Calculated properties

α-AlF3(01-12) plus one AlF3 unit, added Al atom (originally bonded to 5 F) carrying 3 OiPr (the surface has 3 F fewer), A = 1.92 nm² per surface cell
functional: r2SCAN+rVV10
net Bader charge on the Al atom: 2.61 e
total Bader charge of the ligands: -2.45 e
displacement of the Al atom away from the surface: -0.05 angstrom
minimum Al-surface bond length: 1.92 angstrom
CN of Al to the surface (remaining bonds, excluding ligands): 1

InGaZnO4 in a low-density amorphous state at 4.75 g/cm³, O atom (bonded to 2 In and 1 Ga; to 3 In and 1 Ga without the defect; 2.39 Å from the defect) at interstitial H (charge -1; as a hydroxyl; nearest metals In at 2.5 Å, Zn at 2.7 Å, Zn at 2.7 Å, In at 3.6 Å and Ga at 3.6 Å)
functional: LAK on r2SCAN geometries
remark: such values missed their lab check; a learned potential made the glass; metals trap two of the electrons, and in HSE06 such forms are almost never as stable as charge +1; the sign means little, as η is near 1
C_Q (e²qQ/h) of ¹⁷O: -3.15 MHz

titanium diboride (TiB2) [P6/mmm], Li dissolved, rich limits from the elemental reference phases or the onset of spontaneous vacancy formation, neglecting secondary compound phases
functional: RPBE on r2SCAN geometries
remark: not checked against measurements; may not be converged with the cell's size; this route is in doubt
equilibrium activation energy for diffusion by the interstitial mechanism, relative to its most stable site (Ti-rich limit): 3.64 eV
equilibrium activation energy for diffusion by the interstitial mechanism, relative to its most stable site (B-rich limit): 6.75 eV

Ta-site Ti in amorphous Ta39Al14N47, averaged over sites
functional: r2SCAN
remark: a learned potential made the glass
net atomic charge of Ti from Bader analysis: 1.57 e
Bader atomic volume of Ti: 9.8 Å^3
Ti magnetic moment: 0 μ_B
distance between Ti and the closest atom: 2.05 angstrom

hydroxylated α-cristobalite SiO2(101) (single silanols, 4.9 OH/nm²), gain peak (mostly the O-H stretch of weakly hydrogen-bonded OH bonded to Si; the 2nd highest in wavenumber of 3 such) in the infrared difference spectrum (after less before, reacting groups only, field normal to the surface, 20 cm-1 line width) of the step O-H* + MoOCl4 → O-MoOCl3* + HCl, A_cell = 1.6 nm²
functional: r2SCAN+rVV10
remark: not checked against measurements; the product may have lower forms
ΔI_IR gained per cell (equal-height single line): 13 km/mol

gaseous SnMe3(vinyl), name: trimethyl(vinyl)tin
functional: binary-encounter-Bethe (BEB) theory on G0W0 levels//ωB97X-D3(BJ)
remark: not checked against measurements
k_iz (Maxwellian, T_e = 2 eV): 5.5e-16 m³/s
k_iz (Maxwellian, T_e = 3 eV): 4.4e-15 m³/s
k_iz (Maxwellian, T_e = 5 eV): 2.8e-14 m³/s
k_iz (Maxwellian, T_e = 10 eV): 1.4e-13 m³/s

reaction SiH3CH3* → SiH2CH3* + H* on Si-terminated PtSi(011) (axes b < a < c) precovered with 15.8 Si per nm², lateral cell area: 1.58 nm²
functional: r2SCAN+rVV10//rev-vdW-DF2
remark: the same calculation in rev-vdW-DF2 missed its lab check on clean surfaces' barriers; the surface itself rearranges; the layer rearranges into a lower form than its reference; an adsorbed state may be short-lived; the search may have missed a lower arrangement of the layer
reverse activation barrier from the separately adsorbed products: 1.93 eV

initially bare 4H-SiC(11-20), after adsorbing 11.2 H per nm², reaction 1/2 H2(g) → H(surface), 1.07 nm² cell
functional: HSE06//r2SCAN+rVV10
remark: r2SCAN+rVV10 missed its lab check on metals
cumulative average reaction energy up to this coverage, starting from zero: -1.30 eV
mean reaction energy between 7.5 nm⁻² and this coverage: -1.31 eV

clean InP(110) surface, reaction H2S(g) → SH* + H* (dissociative adsorption; SH goes to the In atom and H to the P atom) at two top atoms that face each other across a trough (bare In and bare P), lateral cell size 1.47 nm²
functional: rev-vdW-DF2//r2SCAN+rVV10
remark: not checked against measurements
ΔE_ads of the pre-reaction complex (negative when bound): -0.81 eV
reaction energy relative to the separated reactants: -0.85 eV

gallium dangling bond back-bonded to three nitrogen atoms near the interface of SiO2 on polar Al0.25Ga0.75N faces, 0.6 Å into the Al0.25Ga0.75N from interface 1, the metal face, (0001), of Al0.25Ga0.75N against SiO2, total charge 0, reaction: among the atoms of Ga• + HF, a step that breaks F-H and forms Al-F and O-H
functional: HSE06
remark: one path at one site in one model; a more direct path may be much lower; an end point may not be fully relaxed; more than one step, with one saddle converged; not checked against measurements
saddle-point energy relative to the neutral dangling bond and HF at infinite separation: -0.43 eV

wurtzite aluminium nitride [P63mc], vacancy–Sc defect pair (VN–ScAl), charge -1, spin 1, about Cs symmetry, nucleus: Al with 3 N at 1.92 to 1.94 Å, 2.87 Å from the atom with the most spin, mean of 2 alike
functional: HSE06
remark: the isotropic part lacks core polarization
smallest-magnitude principal component of A(²⁷Al): 120 MHz
intermediate-magnitude principal value of the ²⁷Al hyperfine tensor: 124 MHz
largest-magnitude principal component of A(²⁷Al): 149 MHz

atomic Si adsorbed on Ni-terminated δ-Ni2Si(100) (axes b < a < c) precovered with 13.4 Si per nm², 1.05 nm² cell
functional: RPBE//rev-vdW-DF2
remark: the same calculation in rev-vdW-DF2 missed its lab check on clean surfaces; the surface itself rearranges
coverage-induced change in adsorption energy from the clean surface (positive if weaker): 0.56 eV

HfZrO4 [Pc], La on Zr's site next to a vacancy of O, polar orthorhombic phase, Hf and Zr in alternate (001) planes, charge -3, on the O site with 2 Zr at 2.04 to 2.16 Å and 1 Hf at 2.13 Å, atom: Hf with 6 O at 2.05 to 2.51 Å, 2.0 Å from the defect
functional: r2SCAN ΔSCF
remark: such values missed their lab check, which had only other elements; the frozen core may make Hf's shifts 10 to 20% too large
Hf 4f core-level binding energy shift from the defect-free crystal: -1.69 eV
initial-state term of ΔE_B(Hf 4f) (defective minus perfect crystal): -0.84 eV
screening contribution to the Hf 4f binding-energy shift with respect to the pristine crystal: -0.85 eV

reaction Hf(N(CH3)2)2(NH2)(Cp)* → Hf(N(CH3)2)2Cp(NH)* + H* on Hf/N-terminated HfN(100)
functional: harmonic transition-state theory on optB88-vdW//rev-vdW-DF2
remark: the same calculation in rev-vdW-DF2 missed its lab check on barriers; the barrier may be too low, as DFT didn't follow the whole path
200 °C forward rate constant, log10(k/s⁻¹): 5.3
300 °C forward rate constant, log10(k/s⁻¹): 6.7
400 °C forward rate constant, log10(k/s⁻¹): 7.7
lg(k_rev/s⁻¹) at 300 °C, site-normalised, unit coverages: -1.1

a bilayer of HfSSe (Se-Hf-S from the bottom) on HfSSe (S-Hf-Se from the bottom) sliding from AbC AcB to AbC BaC stacking, sites lettered from the bottom, anions in capitals
functional: LDA
remark: not checked against measurements
2D stiffness coefficient C11 of a single layer: 80.6 N/m
2D stiffness coefficient C12 of a single layer: 15.5 N/m

the reaction Ru(CH2CHCHCH2)(PhEt)* → Ru(PhEt)* + CH2CHCHCH2* on Ru(10-15) precovered with 11.8 H per nm², 1.69 nm² cell, PhEt: ethylbenzene
functional: rev-vdW-DF2
r(Ru···C) of the scissile bond in the transition structure: 3.04 angstrom
imaginary frequency of the transition state (magnitude, rigid slab): 74 1/cm
total net Bader charge of the adsorbed species in the TS geometry: -0.33 e
ZPE correction to the forward barrier: -0.02 eV